- GaN, Mn at the Ga position, charge -1, spin 5/2, about C3v symmetry, nucleus: Ga with 4 N at 1.95 Å, 5.18 Å from the atom with the most spin: r2SCAN on HSE06 geometries (remark: the isotropic part lacks core polarization; in a test radical the isotropic part was over 25% off the all-electron value) Fermi contact term for ⁶⁹Ga 2.91 MHz, b(⁶⁹Ga) (axial hf term, A∥ = a + 2b) 0.26 MHz